DFT results

LiGaSSe (Pmn21) | BLYP | mean electron effective mass: 0.28 electron masses
Heusler Ni2MnSn (Fm-3m), (110) surface, 4.2 Å film | GGA-PBEsol | work function: 4.45 eV